Simulation summary

crystal & symmetry & case & method & remark & result & lab value \\
\hline
MnRh5Zn6 & Immm & - & r2SCAN & - & square root of the Fermi-surface average of v_F² 5.62 10⁵ m/s; plasma frequency for light polarized along a 4.51 eV; intraband plasma frequency for b-axis polarisation 3.97 eV; plasma frequency for light polarized along c 4.19 eV & - \\
ordered Hf0.25Zr0.75 (20-21) & P6_3/mmc & - & r2SCAN & - & surface formation energy 1.80 J m⁻² & - \\
Fe2Na3O6Tl & C2/m & ion: Li, by: interstitial, directions: 1 & a search for hops corrected in HSE06 (with a learned potential, which alone relaxed some or all structures) & - & HSE06 diffusion barrier for interstitial lithium along the most favourable path 0.587 eV & - \\
Ni5Rh4 (100) & I4/mmm & - & r2SCAN & - & surface formation energy 2.37 J m⁻² & - \\
MgHg4Te5 & I-4 & - & r2SCAN+rVV10 & - & crystallographic density Dx 7.06 g cm⁻³; decomposition energy (negative if stable) 10 meV/atom; cohesive energy 2.04 eV per atom & - \\
Ba3Er2O5Cl2 & I4/mmm & - & r2SCAN & - & cell volume per atom 19.9 Å^3/atom & - \\
Ge26MgTe27 & Fm-3m & - & HSEsol & - & cell volume per atom 25.7 Å^3/atom & - \\
MoN4Sc3 & I-43m & - & r2SCAN & - & calculated minimum direct band gap 1.05 eV & - \\
Ga24Nb7Ti (001) & P4/mmm & - & r2SCAN & - & surface formation energy 1.52 J m⁻² & - \\
O2Si & P6_222 & - & r2SCAN & - & crystallographic density Dx 2.44 g cm⁻³; decomposition energy (negative if stable) 10 meV/atom; cohesive energy 6.46 eV per atom & density = 2.533 g/cm³ (β-quartz), cohesive energy = 1859 kJ/mol, or 6.422 eV per atom (β-quartz, 873 K, enthalpy of atomisation from thermochemical data) \\
Hf4MoIr3 & I4/mmm & - & r2SCAN & - & net magnetic moment μ 0.00 Bohr magnetons per atom & - \\
CaY5In3 & P63/mcm & - & r2SCAN & - & cell volume per atom 28.6 Å^3/atom & - \\
As7Ge8Te20Ti & P1 & - & r2SCAN+rVV10 & the magnetic order is undecided & largest site-resolved magnetic moment 0.85 μ_B; magnetization 0.01 T; energy by which FM order is favored over the best competing order 0.0 meV per magnetic atom & - \\
La7BiInAl7O24 & P1 & - & r2SCANh & - & cell volume per atom 11.2 Å^3/atom & - \\
AuLi8 & I4/mmm & - & r2SCAN & - & formation energy per atom -0.17 eV per atom & - \\
BaTe2 & I4/mcm & - & r2SCAN+rVV10 & - & crystallographic density Dx 5.61 g cm⁻³; decomposition energy (negative if stable) -7 meV/atom; cohesive energy 3.82 eV per atom & - \\
CrB-type BMn & - & - & r2SCAN & - & elastic shear modulus 197 GPa; Young's modulus (Y) 469 GPa & - \\
Mg & Fm-3m & ISPIN = 1 & r2SCAN & - & formation energy per atom 0.02 eV per atom & - \\
ZrIrSn & P-62m & - & r2SCAN & - & mean surface energy of the equilibrium morphology 1.48 J m⁻²; proportion of the equilibrium particle surface occupied by the dominant facet type 61 %; equilibrium morphology flatness 1.2; equilibrium crystal shape (ECS) elongation 1; degree of sphericity of the equilibrium crystal habit 0.94; 5 nm particle formation energy -0.587 eV per atom & - \\
As3Ga2In & Cc & beryllium substitutional on gallium (Be_Ga) & a hydrogen-like model (on r2SCAN+rVV10's band mass) & a hydrogen-like estimate & acceptor level above the VBM 0.02 eV; depth ΔE of the deepest defect level from the closer of Ec and Ev 0.02 eV & - \\
Ho5Tl3 & P6_3/mcm & - & r2SCAN & - & cell volume per atom 28.4 Å^3/atom & - \\
Li6O6RbTa & R-3m & - & r2SCAN+rVV10 & - & bulk modulus B 105 GPa & - \\
AsCdK & P4/nmm & - & HSE06 & - & calculated minimum direct band gap 0.84 eV; calculated fundamental gap including spin–orbit effects 0.74 eV & - \\
HgRh2S4 & Fd-3m & sulfur monovacancy (V_S) & the study of a defect in DD-RSH-CAM (in r2SCAN's lattice) & - & acceptor charge transition level (CTL) of the defect above EV in DD-RSH-CAM 1.39 eV; deepest defect level from the nearest band edge (DD-RSH-CAM) 0.37 eV; DD-RSH-CAM depth of the anion-vacancy donor level below the CBM 1.50 eV & - \\